amorphous InGaZnO4, Zn atom (with a share of the trapped electrons; neighbours O at 1.99, 1.99 and 2.17 Å; nearest metal Ga at 2.43 Å; 4.09 Å from the defect) at interstitial H (charge -1; as a hydroxyl; nearest metals In at 2.5 Å, Ga at 2.6 Å, Ga at 2.7 Å, In at 2.8 Å and Ga at 2.9 Å) | DFT-r2SCAN (remark: such values missed their lab check; a learned potential made the glass; metals trap two of the electrons, and in HSE06 such forms are almost never as stable as charge +1) | quadrupole coupling C_Q of ⁶⁷Zn 26.6 MHz | field-gradient asymmetry η 0.63